DFT results

Compound & Symmetry & System & Method & Remark & Result & measured \\
\hline
(10$\bar{1}$0) C1 Mg1 N2 surface & R$\bar{3}$m & 5.6 Å thick film & r2SCAN meta-GGA & doubtful: the cells may differ in a second way, such as a distortion that only some of them made, so their differences needn't come from the stated change & theoretical VBM–CBM gap 1.65 eV & - \\
B2 Ba1 Co2 & I4/mmm & - & MACE-MPA-0 (machine-learned potential) & - & incompressibility 77 GPa & - \\
Hg4 Mg4 S1 Se1 Te6 & Cm & - & PET-OMat-S (machine-learned potential) & - & incompressibility 36 GPa & - \\
Mo1 S3 Se1 V1 & Pmm2 & Bi replacing S (site 2 of 3), 1 of 12 replaced & MGGAC & - & DOS within ~0.4 eV of E$_F$ 0.492 states/eV per atom & - \\
Sc4RhPdGa2 & R-3m & neutral Rh vacancy, 32-atom cell & HSE06 hybrid DFT & - & DOS within ~0.4 eV of E$_F$ 0.432 states/eV per atom & - \\
Ag1 C1 N1 O1 & P2$_1$/m & Pb replacing Ag, 1 of 8 replaced & r2SCAN+D3(BJ) & - & total spin magnetic moment of the cell 1 μ_B; maximum local spin moment 0.184 μ_B & - \\
Hf10 Sb4 Sn1 V1 & C2 & Ta replacing Hf (6-fold site), 1 of 20 replaced & r2SCAN meta-GGA & - & unit cell dimension a 12.31 Å; lattice parameter b 10.99 Å; c 5.585 Å; average distance from the impurity site to the 6 nearest atoms 2.830 Å; volumetric strain based on volume per atom -0.742 % & - \\
Au2 Ta3 & I4/mmm & neutral Au-site vacancy, 25-atom cell, Ta-rich growth conditions & GGA-PBEsol & - & ΔE$_f$ 1.52 eV & - \\
Nb1 Se5 Te3 W3 & P3m1 & Br replacing Se (site 3 of 5), 1 of 15 replaced & r2SCAN+rVV10 & - & unit cell dimension a 3.402 Å; c 27.31 Å; average distance from the impurity site to the 3 nearest atoms 2.666 Å; volumetric strain based on volume per atom 0.254 % & - \\
Se1 Si1 Y2 & P4/mmm & neutral Y-site vacancy (next to 2 Se and 4 Si), 32-atom host supercell, chemical potentials taken from the elemental phases & TM & doubtful: it includes the strain energy of another functional's geometry & ΔE$_f$ 5.30 eV & - \\
2H-CuAlO$_2$ & P6$_3$/mmc & Zr replacing Cu, 1 of 8 replaced & DFT-LDA & - & total spin magnetic moment of the cell 1.005 μ_B; maximum local spin moment 0.332 μ_B & - \\
Hf1 S8 Ti1 Zr2 & - & 2D form & r2SCAN+D3(BJ) & - & valence band maximum below the vacuum level 6.62 eV & - \\
CaCO3 & P-1 & (001) surface, 18.7 Å film & GGA-PBEsol & - & EA 1.49 eV & - \\
Cd9 Ce2 Y1 & Immm & - & HSE06 hybrid DFT & - & DOS within ~0.4 eV of E$_F$ 0.277 states/eV per atom; spin polarization near the Fermi level 2.25 %; maximum local spin moment 0.993 μ_B & - \\
Mn4NiAuN2 & P-6m2 & (11-20) surface, 5.6 Å film & HSEsol & doubtful: it includes the strain energy of another functional's geometry & surface energy 1.52 J/m2 & - \\
PbAt2 & R-3m & sheet, 2 layers & r2SCAN+rVV10+SOC & - & valence band maximum below the vacuum level 5.22 eV & - \\
Fe2 P4 Sr1 & I4/mmm & neutral Sr-site vacancy, simulation box of 28 atoms & r2SCAN meta-GGA & - & mean outward displacement of first-shell atoms from the defect site -0.075 Å; maximum displacement of a host atom from its unrelaxed position 0.082 Å & - \\
Fe6 Ge4 Sc1 & R$\bar{3}$m & - & GGA-PBEsol & not the ground state & DOS within ~0.4 eV of E$_F$ 0.998 states/eV per atom; spin polarization near the Fermi level -39.11 %; maximum local spin moment 1.730 μ_B & - \\
O6 Ta3 W1 & R3 & Zr replacing Ta (site 3 of 3), 1 of 12 replaced & GGA-PBEsol & - & substitutional energy -1.81 eV & - \\
Ag15 Au1 In4 & P4/mmm & Si replacing In (site 2 of 2), 1 of 8 replaced & r2SCAN+D3(BJ)-ATM+SOC & doubtful: it includes the strain energy of another functional's geometry & substitutional energy 1.16 eV & - \\
Au1 In2 Sc3 & P4/mmm & - & HSE06 hybrid DFT & - & theoretical VBM–CBM gap 0.00 eV & - \\
AgAlO2 & P63/mmc & Pt substituting for Al, 25% Pt & GGA-PBEsol & - & theoretical largest E$_g$ near the Fermi energy 0.313 eV; theoretical gap between the highest occupied and lowest unoccupied levels 0.000 eV & undoped AgAlO2 (β, cristobalite type): band gap = 2.95 eV \\
(11$\bar{2}$0) Cs2 Fe1 H6 Na1 surface & P$\bar{3}$m1 & 9.2 Å thick film & PET-OMat-S (machine-learned potential) & - & surface energy 0.20 J/m2 & - \\
(010) Au2 In2 Sn1 surface & P2$_1$/m & 7.1 Å thick film & r2SCAN meta-GGA & - & DOS within ~0.2 eV of E$_F$ 0.518 states/eV per atom & - \\